Crystal	Method	Remark	Thermochemical threshold E_th(0 K) [eV]
gas-phase dissociative electron attachment e⁻ + SnMe3(O2CH) → SnMe3 + O2CH⁻	ωB97M-V//ωB97X-D3(BJ)	not checked against measurements	0.83
the gas-phase dissociative electron attachment e⁻ + TiCl4(OMe2) → TiCl4⁻ + Me2O	B2GP-PLYP-D3(BJ)//ωB97X-D3(BJ)	not checked against measurements	-2.20
gas-phase dissociative electron attachment e⁻ + SiCl2(NMe3) → SiCl(NMe3) + Cl⁻	B2GP-PLYP-D3(BJ)//ωB97X-D3(BJ)	not checked against measurements	0.90
gas-phase negative ion formation via e⁻ + IrCl(PF3) → Ir(PF3) + Cl⁻	CCSD(T)//ωB97X-D3(BJ)	not checked against measurements	-0.30
the gas-phase dissociative ionization e⁻ + InCl2(NHtBu) → InCl(NHtBu) + Cl⁺ + 2 e⁻	ωB97M-V//ωB97X-D3(BJ)	not checked against measurements	16.89
the gas-phase dissociative electron attachment e⁻ + MgCl(NHMe) → MgCl + NHMe⁻	PBE0-D3(BJ)//ωB97X-D3(BJ)	not checked against measurements	2.63
the gas-phase ion-pair formation e⁻ + HfO → Hf⁺ + O⁻ + e⁻	CCSD(T)//ωB97X-D3(BJ)	not checked against measurements; includes a large, rough spin-orbit shift; an atom's spin-orbit lowering may be too small	13.48
process SnCl(NH2)2(g) + e⁻ → Sn(NH2)2(g) + Cl⁺(g) + 2e⁻	B2GP-PLYP-D3(BJ)//ωB97X-D3(BJ)	not checked against measurements	14.87